[LDA] AuCoO2 in R-3m: mean atomic volume = 10.6 Å3/atom
[r2SCAN] GeSn4C in Cm: mean atomic volume = 25.7 Å3/atom
[r2SCAN] AgCuPbSiTe₄ in I-4, no. 82: mean atomic volume = 31.6 Å3/atom
[HSE06] LaYTa₂O₈ in C2, no. 5: mean atomic volume = 13.0 Å3/atom
[r2SCAN] BaYBS4 in C2/m: mean atomic volume = 23.3 Å3/atom
[r2SCAN+D3(BJ)] Ag₄Br₂I₅Cl in Cm, no. 8: mean atomic volume = 31.2 Å3/atom
[HSE06] ZrNbGe₂O₈ in Immm, no. 71, at 5 GPa: mean atomic volume = 10.5 Å3/atom
[HSE06] LuCu₄In in F-43m, no. 216, (001) in-plane biaxial strain of +2.4%: mean atomic volume = 15.9 Å3/atom